GeHf₂O₆ (C222, orthorhombic), under biaxial strain of +1.5% in the (100) plane, other dimensions fixed
functional: GGA-PBE
lowest ω_opt(Γ) (< 0 if imaginary): 56.20 cm-1
average high-frequency dielectric constant: 2.628
zero-frequency electronic refractive index (directional average): 1.621

InGaSeTe (R3m, rhombohedral), +2.4% (0001) biaxial strain
functional: PBE+D3(BJ)
lowest ω_opt(Γ) (< 0 if imaginary): 39.95 cm-1